First-principles data

Q: What does ωB97X-D3(BJ) give for gaseous PH(OMe)⁺ (singlet, cation of: hydrido(methoxo)phosphorus)?
A: The P–H interatomic distance (central atom to ligand) is 1.424 Å, the P–O distance is 1.538 Å and the hydrogen–phosphorus–oxygen angle is 96 deg.